Simulation summary

Calculations on InB3P3As (space group Cm) (+0.5% (001) biaxial strain) with GFN1-xTB (tight binding) yield a theoretical energy band gap of 0.00 eV. With DFT (r2SCAN), we obtain for CaRhO6Br (space group P312) (+2.4% biaxial strain in the (0001) plane, other dimensions held) a theoretical energy band gap of 0.64 eV. With AM05, we obtain for pyrochlore V2Lu2O7 (space group Fd-3m) (at 4 GPa) a theoretical energy band gap of 0.00 eV. Calculations on InZnY (space group C2/m) with hybrid DFT (HSE06) yield a theoretical energy band gap of 0.00 eV. With HISS, we obtain for OsCuO3 (space group R-3) (remark: doubtful: a missing or small moment may come from starting with too little spin, or none) a theoretical energy band gap of 0.00 eV. Calculations on Pt5Nb3 (space group P4/mmm) with PBEsol+DMFT yield a theoretical energy band gap of 0.00 eV. Calculations on acetonitrile (space group Cmc2_1) (at 3 GPa) with DFT (LDA) yield a theoretical energy band gap of 5.80 eV. With r2SCAN-L, we obtain for Pt2B (space group P63/mmc) a theoretical energy band gap of 0.00 eV. Calculations on Sr2SbTaO6 (space group Fm-3m) (at 6 GPa) with WC yield a theoretical energy band gap of 1.06 eV. With DFT (LDA), we obtain for HfZr3Ni2Ge2Si2 (space group Cm) (at 10 GPa) a theoretical energy band gap of 0.00 eV. Calculations on C6H6Cl6FeO9Ru2 (space group P-1) (at 1.5 GPa) with PBEsol+DMFT yield a theoretical energy band gap of 1.54 eV. Calculations on ordered NbS0.5Se0.5Te (space group P3m1) (P3m1 chemical order, 27% hetero-pairs) with HSE06+D3(BJ) yield a theoretical energy band gap of 0.00 eV. With hybrid DFT (HSE06), we obtain for Cu2GaAlS4 (space group C2) a theoretical energy band gap of 2.66 eV. With DFT (LDA), we obtain for CuKRb2Cs2Sb2 (space group R-3m) a theoretical energy band gap of 0.48 eV. Calculations on Pb4ZnSe3Te2 (space group R-3m) with hybrid DFT (HSE06) yield a theoretical energy band gap of 0.61 eV. With DFT (r2SCAN), we obtain for In3AlNSb3 (space group P3m1) (on the lattice of In3AlNAs3) a theoretical energy band gap of 0.00 eV.